crystal & symmetry & case & functional & remark & result \\
\hline
PbSnGa2Mg8 & I4/mmm & - & PBEsol & - & atomic volume 24.1 Å³ per atom \\
γ-copper molybdate & - & In_Cu center (site 2 of 3), substituted fraction x = 1/6 & r2SCAN+rVV10 & - & calculated largest energy gap near the Fermi level 0.685 eV; calculated HOMO-LUMO energy gap ΔEHL 0.000 eV \\
InSnAu4Sb2Bi4 & Pm & - & vdW-DF3-opt2 & doubtful: it includes the strain energy of another functional's geometry & ΔH_mix relative to InAu2SbBi2 (R3m) and SnAu2SbBi2 (R3m) 1.500 meV per atom \\
Sn6Sb2TeSe3 & P-1 & S_Se center (site 2 of 2), substituted fraction x = 1/9 & PET-MAD-S 1.6 (machine-learned potential) & - & substitutional energy 0.01 eV \\
TaNi4Cu & F-43m & Pd substituting for Ni, 1 in 16 & AM05 & doubtful: it includes the strain energy of another functional's geometry & substitutional energy 0.51 eV \\
V5Se4 & I4/m & Si_V center (12-fold site), Si doping level: 10% & mTASK & - & D(E) averaged from about 0.4 eV below to about 0.4 eV above EF 0.445 states/eV per atom \\
Mg2PdGa8 & P4/mmm & neutral Ga interstitial, 33-atom cell & r²SCAN & - & maximum host-atom displacement Δr_max 0.169 Å \\
In2Si2P3Br3 & - & nanosheet & HSE06 & doubtful & electron affinity (EA) 3.82 eV \\
η-Mn3N2 & I4/mmm & V substituting for Mn (5-fold site), 6.67% V & HSE06 & not the ground state; doubtful & net spin magnetic moment per cell 52.17 μB; highest spin magnetic moment among all atomic sites 3.841 μB \\
RhSr2(110) & Fm-3m & 10.2 Å slab & r²SCAN & - & D(E) averaged from about 0.2 eV below to about 0.2 eV above EF 0.855 states/eV per atom \\
CoPt3Ni3 & Imm2 & - & PBEsol & - & atomic volume 12.6 Å³ per atom \\
CaRbCO3F(11-20) & P-6m2 & 12.8 Å slab & HSE06 & - & calculated minimum direct band gap 5.390 eV \\
wurtz-stannite GaCd2AgS4 & - & Cu_Cd center, substituted fraction x = 1/8 & r²SCAN & - & lattice constant a 8.126 Å; lattice parameter b 6.832 Å; unit-cell edge length c 6.605 Å; mean dopant-site bond length (CN = 4) 2.316 Å; ΔV/V (per-atom volumes) -2.347 % \\
Pt3RhCa2Si4 & P-4m2 & - & PBEsol & - & D(E) averaged from about 0.4 eV below to about 0.4 eV above EF 0.403 states/eV per atom \\
SnInAg2Te4 & I-42m & Al_Sn center, substituted fraction x = 1/4 & MACE-MPA-0 (machine-learned potential) & - & substitutional energy -0.77 eV \\
AlK3O3 & C2/m & neutral V_Al center, calculated in a cell of 28 atoms & r²SCAN & - & net spin magnetic moment per cell 3 μB; highest spin magnetic moment among all atomic sites 0.915 μB \\
B5P2As2Sb & Imm2 & Hg_B center (next to 2 As and 2 Sb), substituted fraction x = 1/25 & r²SCAN & doubtful: the moment doesn't fit the electron count, so bands are partly filled on this k-mesh & net spin magnetic moment per cell 0.569 μB; highest spin magnetic moment among all atomic sites 0.046 μB \\
IrRbTe2(11-20) & R-3m & 6.2 Å slab & TASK & - & calculated band gap 0.00 eV \\
RbSnCl2I & P-1 & neutral Cl vacancy, 30-atom cell, from the pure elements & PET-OMat-S (machine-learned potential) & - & formation energy 2.78 eV \\
GaY6As2 & - & (10-10)-oriented film, ~14 Å thick, indexed on the ordered crystal's axes, outermost Y replaced by Lu & HSE06 & - & calculated band gap 0.00 eV \\
AlGa7Te4Se4 & P3m1 & Ge_Ga center (site 5 of 7), substituted fraction x = 1/21 & HSE06+D3(BJ) & doubtful & net spin magnetic moment per cell 1 μB \\
Mg3ZnHgSTe4 & Cm & - & M06-SX & - & calculated band gap 1.10 eV \\
Ga2Ag5Ba & Immm & - & r2SCAN+D4 & - & heat of formation -0.13 eV per atom \\
Ni7Co & Fm-3m & Cu_Ni center (next to 12 Ni), substituted fraction x = 1/28 & PBEsol+DMFT & - & maximum dynamically screened moment of a d shell in the paramagnetic state 1.391 μB; largest equal-time local magnetic moment of any d shell 1.788 μB \\